Calculated properties

Ge₃Si₂C (space group P3m1, trigonal) (-0.5% biaxial strain in the (10-10) plane) was studied in SevenNet-0 (machine-learned potential), where its E(ε) − E(0) equals 0.388 meV atom⁻¹ and its average in-plane normal stress (+ tensile, − compressive) equals -0.668 GPa.
Within optPBE-vdW, LaPdGeC (space group P4/nmm) is found to have a volume of 18.8 Å3/atom.
Pb₃Ge₅ (space group Pmm2, orthorhombic) was studied in DFT-r2SCAN, where its volume equals 29.4 Å3/atom.
Within DFT-HSE06, V₂Fe (space group P3̄m1, trigonal) (at 5 GPa) (remark: without LO-TO splitting) is found to have a maximum zone-center phonon frequency (no LO-TO splitting) of 336 cm-1.
Within r²SCANh, Au₂InAlS₂Se₂ (space group C2, monoclinic) (-1% biaxial strain in the (010) plane) is found to have a calculated Eg (direct) of 2.828 eV.
TaMo₅ (space group P1̄, triclinic) was studied in HSE12s, where its calculated energy band gap equals 0.00 eV.
HgIn2Te2Se2 (space group P2) was studied in r²SCAN+D3(BJ), where its hole effective mass (harmonic mean over directions) equals 0.226 m0 and its alloy formation enthalpy from the P4̄2m parent compounds HgIn₂Se₄ and HgIn₂Te₄ equals 7.558 meV atom⁻¹.
Within rVV10, ZrHf₂S₂Se₄ (space group C2/m, monoclinic) is found to have a volume of 24.9 Å3/atom.
Within SCAN, TiReSSe3 (space group P3m1) (remark: doubtful: it includes the strain energy of another functional's geometry) is found to have a formation enthalpy of -0.69 eV per atom.
Within MS-B86bl, Lu₂N (space group P3̄m1, trigonal) (on the lattice of Y2N) is found to have a density of states N(E) averaged over approximately EF ± 0.2 eV of 0.942 states/eV per atom and a Fermi-surface average of vF of 2.957 10⁵ m/s.
Within PET-OMat-S (machine-learned potential), Ti2HfGa5 (space group I4mm) (remark: doubtful: the cell is unstable against strain in DFT) is found to have an elastic stiffness constant C44 of 16.63 GPa and a VRH Poisson's ratio of 0.446.
Within DFT-PBEsol, Be₂ZnSe₂Te (space group I4̄m2, tetragonal) is found to have a volume of 20.3 Å3/atom.
ordered Si₀.₅Ge₀.₅ (space group P6̄m2, hexagonal) was studied in HLE16, where its calculated Eg (direct) equals 0.939 eV.
Within SCAN+rVV10, CsCd₄As₃ (space group P4/mmm, tetragonal) is found to have a calculated Eg (direct) of 0.454 eV.
Within DFT-r2SCAN, Mg₂Cd₃ZnSe₆ (space group P4̄m2, tetragonal) is found to have an electron band mass of 0.15 m0.
Cs₂Pb₂I₅Br (space group Amm2, orthorhombic) was studied in DFT-PBEsol, where its formation enthalpy equals -1.23 eV per atom.